DFT results

Q: What does DFT (PBE) give for DyZnPO (R-3m)?
A: The magnetic moment is 1.24 μB/atom.

Task: estimate the DFT (PBEsol) result for cubic titanium (Im-3m) (remark: doubtful: the cell is unstable against strain in DFT).
Answer: single-crystal elastic constant C11 100.9 GPa, single-crystal elastic constant C12 119.3 GPa and single-crystal elastic constant C44 39.49 GPa

Task: estimate the BLYP result for an atomically thin sheet of PtSSe (isotropic in-plane strain of -3%).
Answer: conduction band minimum below the vacuum level 4.10 eV

Q: What does DFT (PBE) give for cubic TiMo (Pm-3m)?
A: The formation energy from the elements is -0.03 eV per atom.

Task: estimate the mBJ result for orthorhombic GeSiO4 (Cmmm) ((001) in-plane biaxial strain of -1%).
Answer: direction-averaged hole mass mh (harmonic mean) 1.429 mₑ

Q: What does GLLB-SC give for rhombohedral Li2BiNbO6 (R3)?
A: The CBM effective mass is 0.71 mₑ.

Q: What does PBE+U give for monoclinic SrNiAlO4 (C2)?
A: The lattice parameter along the a axis is 9.062 Å, the length of lattice vector b is 5.174 Å, the lattice parameter c is 8.590 Å and the β angle of the conventional unit cell is 93.50 deg.

Q: What does GLLB-SC give for α-cristobalite silica (-1% [001] uniaxial strain)?
A: The calculated energy band gap is 9.81 eV.
In experiments on unstrained SiO2 (phase not stated), the band gap is 9.0 eV (300 K).

Q: What does DFT (PBEsol) give for orthorhombic InGa3AlN5 (Imm2) (remark: doubtful: it includes the strain energy of another functional's geometry)?
A: The formation energy from the elements is -0.64 eV per atom.

Task: estimate the DFT (PBE) result for hexagonal NaAuAs (P6_3/mmc).
Answer: formation energy from the elements -0.30 eV per atom

Task: estimate the DFT (PBE) result for monoclinic HfCo2PdSi4 (Pm).
Answer: lattice parameter along the a axis 5.988 Å, length of lattice vector b 2.984 Å, lattice parameter c 6.408 Å, D_calc 7.685 g/cm^3, average nearest-neighbor distance ⟨dNN⟩ 2.379 Å and β angle of the conventional unit cell 103.5 deg

Task: estimate the DFT (PBEsol) result for trigonal lanthanum yttrium sulfide (P3m1).
Answer: lattice parameter along the a axis 4.490 Å, lattice parameter c 6.871 Å, D_calc 4.485 g/cm^3 and average nearest-neighbor distance ⟨dNN⟩ 2.760 Å

Task: estimate the DFT (PBEsol) result for monoclinic In2ScAlN4 (Pm) ((100) in-plane biaxial strain of +2%).
Answer: strain energy per atom 9.799 meV per atom and average in-plane stress (tensile positive) 5.705 GPa

Task: estimate the PBEsol+D3(BJ)-ATM result for hexagonal InGaS2 (P-6m2) (remark: without LO-TO splitting).
Answer: highest Γ-point phonon frequency 341 1/cm

Q: What does DFT (PBE) give for orthorhombic Rb2Se5 (P2_12_12_1) (keeping the Cs2Se5 lattice)?
A: The CBM effective mass is 1.77 mₑ.

Task: estimate the r2SCAN meta-GGA result for ScAlN2 (R-3m).
Answer: volume per atom 9.8 Å³ per atom

Q: What does GLLB-SC give for Mg2Hg3Zn3S8 (P3m1) (-2% biaxial strain in the (0001) plane)?
A: The calculated smallest direct gap is 1.133 eV.

Task: estimate the DFT (PBEsol) result for LaInN2 (P4/mmm) (at 12 GPa).
Answer: volume per atom 14.6 Å³ per atom

Q: What does DFT (PBEsol) give for LaFeO3 (R-3c) (no spin) (remark: doubtful)?
A: The relative energy vs. the run started from ferromagnetic order is 411.2 meV per Fe atom.

Q: What does PBE+U give for GdLuO3 (Pnma)?
A: The lattice parameter along the a axis is 5.916 Å, the length of lattice vector b is 8.313 Å and the lattice parameter c is 5.653 Å.

Task: estimate the HSE06@PBE result for rhombohedral SrHfO2 (R3m).
Answer: calculated energy band gap 0.93 eV

Task: estimate the DFT (PBE) result for orthorhombic TiAlN2 (Pmmn) (remark: doubtful: it includes the strain energy of another functional's geometry).
Answer: formation energy from the elements -1.45 eV per atom

Task: estimate the PET-OMat-S (machine-learned potential) result for tetragonal Hf2Ti2NbN5 (I4mm).
Answer: bulk modulus B 261 GPa

Task: estimate the PET-MAD-S 1.6 (machine-learned potential) result for monoclinic ZrTiPt2Si4 (Pm) ((010) in-plane biaxial strain of +1.5%).
Answer: volume per atom 15.3 Å³ per atom